r²SCAN on HSE06 geometries gives the point defect Tc_Ti in rutile titanium dioxide (charge -1, spin 1, about D2h symmetry, nucleus: O with 3 Ti at 1.93 to 1.99 Å, 5.39 Å from the atom with the most spin, mean of 4 alike) (remark: in a test radical the isotropic part was over 25% off the all-electron value) an isotropic ¹⁷O hyperfine coupling a of -0.29 MHz and an axial ¹⁷O hyperfine coupling b (A∥ = a + 2b) of -0.19 MHz.

PBEsol on HSE06 geometries predicts that the (C_O–Y_Al) defect complex in sapphire (aluminum oxide) (charge +3, spin 1/2, about C1 symmetry, nucleus: O with 1 C at 1.40 Å and 3 Al at 1.94 to 2.11 Å, 1.4 Å from the atom with the most spin) has an isotropic ¹⁷O hyperfine coupling a of -4.50 MHz, an axial ¹⁷O hyperfine coupling b (A∥ = a + 2b) of -15.6 MHz, a quadrupole coupling eQVzz/h of ¹⁷O of -7.05 MHz and a net spin on the atom (in its Voronoi cell) of 0.088 electrons.

DD-PBE0 on HSE06 geometries gives the (Y_Zr–v_O) defect complex in ordered Hf0.5Zr0.5O2 in Pc, No. 7 (polar orthorhombic phase, Hf and Zr in alternate (001) planes, charge 0, spin 1/2, on the O site with 1 Hf and 2 Zr at a mean 2.11 Å, about C1 symmetry, nucleus: O with 2 Zr at 2.06 to 2.28 Å and 2 Hf at 2.13 to 2.25 Å, 5.48 Å from the atom with the most spin) an isotropic ¹⁷O hyperfine coupling a of -9.73 MHz, an axial ¹⁷O hyperfine coupling b (A∥ = a + 2b) of -1.67 MHz, a quadrupole coupling eQVzz/h of ¹⁷O of -1.11 MHz and a net spin on the atom (in its Voronoi cell) of 0.010 electrons.

DD-PBE0 on HSE06 geometries gives the (Al_Hf–In_Hf) defect complex in m-hafnia (charge -1, spin 1/2, about C1 symmetry, nucleus: O with 1 Al at 1.87 Å and 1 Hf at 2.13 Å, with the most spin) (remark: this charge is never the stable one) an isotropic ¹⁷O hyperfine coupling a of -51.0 MHz, an axial ¹⁷O hyperfine coupling b (A∥ = a + 2b) of -93.0 MHz, a quadrupole coupling eQVzz/h of ¹⁷O of -10.3 MHz and a net spin on the atom (in its Voronoi cell) of 0.591 electrons.

PBEsol on HSE06 geometries gives the point defect Pt_Zr in monoclinic zirconium dioxide in P21/c, No. 14 (charge -1, spin 1/2, about C1 symmetry, nucleus: O with 1 Pt at 1.99 Å and 2 Zr at 2.06 to 2.09 Å, 1.99 Å from the atom with the most spin) (remark: this charge is never the stable one) an isotropic ¹⁷O hyperfine coupling a of -5.09 MHz, an axial ¹⁷O hyperfine coupling b (A∥ = a + 2b) of -2.56 MHz, a quadrupole coupling eQVzz/h of ¹⁷O of -5.87 MHz and a net spin on the atom (in its Voronoi cell) of 0.014 electrons.

PBEsol on HSE06 geometries predicts that the (Al_Ga–Ca_Ga) defect complex in β-gallium(III) oxide in C2/m, No. 12 (charge +1, spin 1, on the Ga site with 6 O at a mean 2.00 Å and the Ga site with 6 O at a mean 2.00 Å, about C1 symmetry, nucleus: O with 1 Ga at 1.92 Å, 1 Al at 1.96 Å and 1 Ca at 2.31 Å, 3.71 Å from the atom with the most spin) has an isotropic ¹⁷O hyperfine coupling a of -11.1 MHz, an axial ¹⁷O hyperfine coupling b (A∥ = a + 2b) of -38.9 MHz, a quadrupole coupling eQVzz/h of ¹⁷O of -7.25 MHz and a net spin on the atom (in its Voronoi cell) of 0.529 electrons.

HSE06 predicts that the (Na_Mg–v_O) defect complex in MgO (magnesium oxide) (charge 0, spin 1/2, about C4v symmetry, nucleus: O with 6 Mg at 2.09 to 2.14 Å, 3.67 Å from the atom with the most spin, mean of 4 alike) has an isotropic ¹⁷O hyperfine coupling a of -16.0 MHz, an axial ¹⁷O hyperfine coupling b (A∥ = a + 2b) of -2.96 MHz, a net spin on the atom (in its Voronoi cell) of 0.020 electrons, a net s spin on the atom (in its PAW sphere) of 0.002 electrons and a net p spin on the atom (in its PAW sphere) of 0.013 electrons.

PBEsol on HSE06 geometries gives the (Cu_Zn–Si_Zn) defect complex in ZnO (zinc oxide) (charge +2, spin 1/2, about C1 symmetry, nucleus: O with 1 Cu at 1.89 Å and 3 Zn at 1.96 to 2.01 Å, 1.89 Å from the atom with the most spin) an isotropic ¹⁷O hyperfine coupling a of -28.8 MHz, an axial ¹⁷O hyperfine coupling b (A∥ = a + 2b) of -21.9 MHz, a quadrupole coupling eQVzz/h of ¹⁷O of -2.60 MHz and a net spin on the atom (in its Voronoi cell) of 0.133 electrons.

r²SCAN on HSE06 geometries predicts that Co on Ge's site in rutile GeO2 in P42/mnm (charge 0, spin 1/2, about D2h symmetry, nucleus: O with 1 Co at 1.87 Å and 2 Ge at 1.89 Å, 1.87 Å from the atom with the most spin, mean of 2 alike) (remark: in a test radical the isotropic part was over 25% off the all-electron value) has an isotropic ¹⁷O hyperfine coupling a of -4.59 MHz and an axial ¹⁷O hyperfine coupling b (A∥ = a + 2b) of -11.2 MHz.

r²SCAN on HSE06 geometries gives N on O's site next to N on O's site in cubic Y2O3 in Ia-3 (charge +1, spin 1/2, about C2 symmetry, nucleus: O with 4 Y at 2.25 to 2.32 Å, 3.56 Å from the atom with the most spin, mean of 2 alike) (remark: in a test radical the isotropic part was over 25% off the all-electron value) an isotropic ¹⁷O hyperfine coupling a of -0.36 MHz and an axial ¹⁷O hyperfine coupling b (A∥ = a + 2b) of 0.42 MHz.

DD-PBE0 on HSE06 geometries gives the point defect Cr_La in hexagonal lanthana in P-3m1, No. 164 (charge -2, spin 5/2, about C1 symmetry, nucleus: O with 5 La at 2.42 to 2.80 Å, 3.0 Å from the atom with the most spin) (remark: this charge is never the stable one; the ground state is unsure) an isotropic ¹⁷O hyperfine coupling a of -5.54 MHz, an axial ¹⁷O hyperfine coupling b (A∥ = a + 2b) of -1.35 MHz, a quadrupole coupling eQVzz/h of ¹⁷O of 0.98 MHz and a net spin on the atom (in its Voronoi cell) of 0.060 electrons.

HSE06 predicts that the (B_Si–S_O) defect complex in alpha-quartz silica (charge +2, spin 1/2, about C1 symmetry, nucleus: O with 2 Si at 1.60 to 1.65 Å, 2.97 Å from the atom with the most spin) has an isotropic ¹⁷O hyperfine coupling a of -9.40 MHz, an axial ¹⁷O hyperfine coupling b (A∥ = a + 2b) of -2.02 MHz, a quadrupole coupling eQVzz/h of ¹⁷O of -5.65 MHz, a field-gradient asymmetry η of 0.30, a net spin on the atom (in its Voronoi cell) of 0.013 electrons and a net s spin on the atom (in its PAW sphere) of 0.001 electrons.